Computed values

With HSE06, we obtain for Cl7Cs3Ni [P4/mbm] a calculated band gap of 1.8 eV. Calculations on Ba2InPd4Sn [P-3m1] with r2SCAN yield a formation energy of -0.7 eV/atom.